At the PET-OMat-S (machine-learned potential) level, Cd3YSi2 (space group P6/mmm) shows a softest optical mode frequency at q = 0 (negative if unstable) of -90.36 cm^-1.
According to r2SCAN meta-GGA, rutile-type PdF2 (space group P42/mnm) has a softest optical mode frequency at q = 0 (negative if unstable) of -174.7 cm^-1.
According to SevenNet-l3i5 (machine-learned potential), Mg6S5Te (space group P3m1) has a softest optical mode frequency at q = 0 (negative if unstable) of 33.93 cm^-1.
At the MACE-MPA-0+D3(BJ) (machine-learned potential) level, AgO4I (space group I-42m) (-0.5% biaxial strain in the (001) plane) (remark: doubtful: it relaxed to a cell whose proportions differ from the given one's by over 8%) shows a softest optical mode frequency at q = 0 (negative if unstable) of 50.31 cm^-1.